r²SCAN+rVV10 predicts that the reaction [C2H3O2]* + Ru(chd)(CO)3 → [C2H3O2]Ru(chd)(CO)2* + CO (Ru(chd)(CO)3 = tricarbonyl(1,3-cyclohexadiene)ruthenium) at a full inhibitor layer of acetic acid (bound by AcOH → C2H3O2* + ½ H2; 7.6 per nm²) on bare Ru(0001) (1.57 nm² cell) (remark: an unconfirmed saddle) has a Bader charge of the reacting O atom at the transition state of -1.25 e, a Bader charge of the reacting Ru atom at the transition state of 0.84 e and a Bader charge of the reacting C atom at the transition state of 1.14 e.
DD-RSH-CAM gives F(i) in quartz (silica) (P3_221, trigonal) (remark: the guest may have taken a host atom's site) a d_min(F–Si), q = +1 of 1.65 Å.
r2SCAN predicts that an O atom (bonded to 2 In and 1 Ga; 2.78 Å from the defect) at an O vacancy (charge +2; the missing O was bonded to 2 In and 2 Ga; nearest metals In at 2.3 Å, Ga at 2.5 Å, In at 2.6 Å, Ga at 3.0 Å and Ga at 3.3 Å) in reduced-density amorphous InGaZnO4 (ρ = 5.53 g cm⁻³) (remark: not checked against measurements; a learned potential made the glass; without the cell's charged background, about 0.2 eV higher per unit of positive charge; with the core hole its sign may differ) has an O 1s binding energy shift in the initial-state approximation, relative to the O mean in the pristine film of 0.51 eV and an O 1s binding energy shift in the initial-state approximation, relative to the same atom without the defect of 0.58 eV.
PBE0-D3(BJ)//ωB97X-D3(BJ) predicts that the gas-phase dissociative electron attachment e⁻ + RuF(CO)4 → Ru(CO)4⁻ + F (remark: not checked against measurements) has a minimum energy thermochemically required for the reaction at 0 K of 1.46 eV.
HSE06 (partly with r²SCAN force constants) + T-matrix and Boltzmann transport gives vanadium substituting for zinc in zincite (zinc oxide) (charge state +3, free-carrier scattering neglected, defect concentration 1 × 10²⁰ cm⁻³, directionally averaged) (remark: the same calculation in r2SCAN missed its lab check on dopants that give free carriers) a κ_lat at 300 K with the defects modeled as pure mass disorder of 53.3 W/(m·K).
r²SCAN+rVV10//rev-vdW-DF2 predicts that H loss from cyclo[CCCHCH(O)CHCH]* to the surface, giving cyclo[CCCCHCH(O)CH]* + H*, on Mo(110) (remark: not checked against measurements) has an energy change of the surface reaction, each species adsorbed on its own of 0.20 eV.
LDA gives Gd,F-codoped polar orthorhombic HfO2 (Pca2₁) with Gd on 6.25% of cation sites and F on 3.12% of anion sites (fully relaxed (zero stress), one Hf30Gd2O62F2 SQS realization, single ferroelectric domain, Voigt axes 1 ∥ long lattice vector and 3 ∥ P counted from fluorite) (remark: not checked against measurements) a piezoelectric coefficient e33 of -1.41 C/m², a piezoelectric coefficient e31 of -1.22 C/m², a piezoelectric coefficient e32 of -1.28 C/m², a piezoelectric coefficient e15 of -0.14 C/m² and a piezoelectric coefficient e24 of 0.73 C/m².
HSE06 + transition-state theory with a kT/h prefactor predicts that a Si dangling bond (backed by three Si, a model of the Pb1 centre) near the interface of Si4O5N2/Si(001) (1.0 Å into the Si from interface 2, total charge 0, reaction: Si-H + H2O → Si-OH + H2) (remark: one path at one site in one model; the bonds that change differ from those named; the products have a lower arrangement; not checked against measurements) has a log10(k_reverse [s⁻¹]) at 125 °C, incl. ZPE of -1.9 and a log10(k_reverse [s⁻¹]) at 400 °C, incl. ZPE of 4.4.